Within CCSD(T)//ωB97X-D3(BJ), the O⁻ + VO⁺ ion-pair channel of gas-phase VO2 under electron impact (remark: not checked against measurements; some of this molecule's thresholds have a large triples correction) is found to have a thermochemical onset at 0 K of 11.61 eV.
Within r2SCAN-D4//ωB97X-D3(BJ), the gas-phase dissociative electron attachment e⁻ + InF3(PMe3) → InF2(PMe3) + F⁻ (remark: not checked against measurements) is found to have a thermochemical onset at 0 K of 1.46 eV.
the gas-phase ion-pair formation e⁻ + SnMeF2 → SnMeF⁺ + F⁻ + e⁻ was studied in r2SCAN-D4//ωB97X-D3(BJ) (remark: not checked against measurements), where its thermochemical onset at 0 K equals 8.99 eV.
Within ωB97M-V//ωB97X-D3(BJ), the gas-phase ion-pair formation e⁻ + InMe(OSiMe3) → In(OSiMe3)⁺ + CH3⁻ + e⁻ (remark: not checked against measurements) is found to have a thermochemical onset at 0 K of 9.01 eV.
the gas-phase ion-pair formation e⁻ + SiCpF3 → SiCpF2⁺ (rearranged) + F⁻ + e⁻ was studied in r2SCAN-D4//ωB97X-D3(BJ) (remark: not checked against measurements), where its thermochemical onset at 0 K equals 10.16 eV.
Br⁺ fragment ion production via e⁻ + WBr2 → WBr + Br⁺ + 2e⁻ in the gas phase was studied in CCSD(T)//ωB97X-D3(BJ) (remark: not checked against measurements), where its thermochemical onset at 0 K equals 15.54 eV.
the gas-phase ion-pair formation e⁻ + NbOBr3 → NbBr3⁺ + O⁻ + e⁻ was studied in r2SCAN-D4//ωB97X-D3(BJ) (remark: not checked against measurements), where its thermochemical onset at 0 K equals 13.77 eV.
Within ωB97M-V//ωB97X-D3(BJ), the gas-phase ion-pair formation e⁻ + BHEt2 → BEt2⁺ + H⁻ + e⁻ (remark: not checked against measurements) is found to have a thermochemical onset at 0 K of 9.43 eV.
Within ωB97M-V//ωB97X-D3(BJ), the gas-phase dissociative electron attachment e⁻ + In(CH2tBu)Cl2 → InCl2 + CH2tBu⁻ (remark: not checked against measurements) is found to have a thermochemical onset at 0 K of 2.58 eV.
the gas-phase dissociative ionization e⁻ + Mo(SiMe3)F5 → MoF5 + SiMe3⁺ + 2 e⁻ was studied in ωB97M-V//ωB97X-D3(BJ) (remark: not checked against measurements; the neutral has a lower form), where its thermochemical onset at 0 K equals 7.62 eV.
the gas-phase dissociative ionization e⁻ + ZnMe(dmp) → Zn(dmp) + CH3⁺ + 2 e⁻ (dmp: 3-dimethylaminopropyl) was studied in r2SCAN-D4//ωB97X-D3(BJ) (remark: not checked against measurements), where its thermochemical onset at 0 K equals 13.10 eV.
Within B2GP-PLYP-D3(BJ)//ωB97X-D3(BJ), the gas-phase ion-pair formation e⁻ + GeMeCl3 → GeCl3⁻ + CH3⁺ + e⁻ (remark: not checked against measurements) is found to have a thermochemical onset at 0 K of 9.30 eV.